Computed values

At the PBE level, the La-Nd-Bi compound LaNdBi₂ (space group R3̄m) (+3% biaxial strain in the (0001) plane) shows a density of electronic states g(E) within roughly 0.2 eV on either side of the Fermi level of 1.540 states/eV per atom, a Fermi velocity averaged over the Fermi surface of 1.142 10⁵ m/s, an electron spin polarization in an energy window around EF of 83.59 %, a maximum site-projected spin moment of 3.127 μB, a strain-induced change in total energy of 14.12 meV per atom and a ⟨σ∥⟩ (tension positive) of 1.430 GPa.
According to r2SCAN, the hafnium tantalum carbide HfTaC₂ (space group P4/mmm) (at 10 GPa) has a density of electronic states g(E) within roughly 0.2 eV on either side of the Fermi level of 0.245 states/eV per atom.